First-principles data

Formula, Symmetry, Functional, Remark, Result
Ba2Sr2Li3AgAs4, Imm2, PET-MAD-S 1.6 (machine-learned potential), -, shear modulus (Hill average) 32.17 GPa; Young's modulus (Hill average) 77.20 GPa; highest zone-centre vibration of the computed cell 414.6 cm⁻¹; energy of mixing from Ba4Li3AgAs4 and Sr4Li3AgAs4 in the Imm2 structure 7.516 meV/atom; Poisson's ratio (Hill average) 0.200; longitudinal speed of sound in a polycrystal 4.262 km/s
Zn2Hg4Se5Te, P3m1, PET-OMAD-S (machine-learned potential), -, shear modulus (Hill average) 14.90 GPa; Young's modulus (Hill average) 40.67 GPa; elastic constant C11 65.78 GPa; elastic constant C12 41.03 GPa; elastic constant C13 37.22 GPa; elastic constant C33 92.50 GPa
W3VCN3, No. 187, PET-OMAD-S (machine-learned potential), -, shear modulus (Hill average) 191.7 GPa; Young's modulus (Hill average) 487.9 GPa; elastic constant C11 578.2 GPa; elastic constant C12 214.8 GPa; elastic constant C13 231.7 GPa; elastic constant C33 725.0 GPa
ordered In0.8Al0.2Sb, No. 160, MACE-MPA-0 (machine-learned potential), -, shear modulus (Hill average) 17.90 GPa; Young's modulus (Hill average) 46.98 GPa; elastic constant C11 71.01 GPa; elastic constant C12 29.42 GPa; elastic constant C13 24.03 GPa; elastic constant C33 78.38 GPa
Rb2IBrF2, No. 63, PET-MAD-S 1.6 (machine-learned potential), -, shear modulus (Hill average) 8.44 GPa; Young's modulus (Hill average) 22.40 GPa; highest zone-centre vibration of the computed cell 282.1 cm⁻¹; energy of mixing from RbBrF and RbIF in the I4/mmm structure -15.45 meV/atom; Poisson's ratio (Hill average) 0.327; longitudinal speed of sound in a polycrystal 2.845 km/s
ordered Ga2Al0.5In0.5NAs2, No. 1, PET-OMat-S (machine-learned potential), -, shear modulus (Hill average) 43.12 GPa; Young's modulus (Hill average) 108.1 GPa; highest zone-centre vibration of the computed cell 631.8 cm⁻¹; energy of mixing from Ga2AlNAs2 and Ga2InNAs2 in the Cm structure 5.747 meV/atom; Poisson's ratio (Hill average) 0.254; longitudinal speed of sound in a polycrystal 4.992 km/s
CuCs5O2Te, No. 123, PBEsol, -, shear modulus (Hill average) 7.35 GPa; Young's modulus (Hill average) 19.68 GPa; elastic constant C11 34.88 GPa; elastic constant C12 9.46 GPa; elastic constant C13 14.27 GPa
AlPtO4, No. 65, SevenNet-l3i5 (machine-learned potential), -, shear modulus (Hill average) 88.26 GPa; Young's modulus (Hill average) 230.6 GPa; Poisson's ratio (Hill average) 0.306; longitudinal speed of sound in a polycrystal 6.423 km/s; transverse speed of sound in a polycrystal 3.394 km/s; elastic Debye temperature 518.6 K
NiTiB4, No. 65, PET-OMat-S (machine-learned potential), -, shear modulus (Hill average) 121.3 GPa; Young's modulus (Hill average) 308.7 GPa; Poisson's ratio (Hill average) 0.273; longitudinal speed of sound in a polycrystal 8.803 km/s; transverse speed of sound in a polycrystal 4.921 km/s; elastic Debye temperature 806.3 K
NiAl4Pb, P4/mmm, PET-OMat-S (machine-learned potential), -, shear modulus (Hill average) 12.84 GPa; Young's modulus (Hill average) 36.02 GPa; elastic constant C11 131.8 GPa; elastic constant C12 35.75 GPa; elastic constant C13 36.51 GPa; elastic constant C33 85.37 GPa
Co5MnP, No. 123, PET-OMat-S (machine-learned potential), -, shear modulus (Hill average) 131.3 GPa; Young's modulus (Hill average) 325.8 GPa; elastic constant C11 343.8 GPa; elastic constant C12 138.8 GPa; elastic constant C13 147.7 GPa; elastic constant C33 326.5 GPa
SrMgSi, Pnma, PET-OMAD-S (machine-learned potential), -, shear modulus (Hill average) 33.11 GPa; Young's modulus (Hill average) 79.07 GPa; Poisson's ratio (Hill average) 0.194; longitudinal speed of sound in a polycrystal 5.267 km/s; transverse speed of sound in a polycrystal 3.246 km/s; elastic Debye temperature 366.3 K
Ga4As2BiP, No. 82, PBEsol, -, shear modulus (Hill average) 37.50 GPa; Young's modulus (Hill average) 93.82 GPa; highest zone-centre vibration of the computed cell 324.6 cm⁻¹; energy of mixing from Ga2AsBi and Ga2AsP in the I-42d structure 34.50 meV/atom; Poisson's ratio (Hill average) 0.251; longitudinal speed of sound in a polycrystal 4.410 km/s
TiMo2Pt, P42/mmc, MACE-MPA-0 (machine-learned potential), -, shear modulus (Hill average) 73.44 GPa; Young's modulus (Hill average) 200.2 GPa; elastic constant C11 413.8 GPa; elastic constant C12 163.1 GPa; elastic constant C13 174.7 GPa; elastic constant C33 346.2 GPa
ZnRh2B2, No. 139, MACE-MPA-0 (machine-learned potential), doubtful: it relaxed to a cell whose proportions differ from the given one's by over 8%, shear modulus (Hill average) 61.60 GPa; Young's modulus (Hill average) 162.6 GPa; elastic constant C11 265.9 GPa; elastic constant C12 54.97 GPa; elastic constant C13 130.6 GPa; elastic constant C33 188.6 GPa
Ga2In2N3Sb, No. 38, PET-MAD-S 1.6 (machine-learned potential), -, shear modulus (Hill average) 33.60 GPa; Young's modulus (Hill average) 89.56 GPa; Poisson's ratio (Hill average) 0.333; longitudinal speed of sound in a polycrystal 4.570 km/s; transverse speed of sound in a polycrystal 2.289 km/s; elastic Debye temperature 295.9 K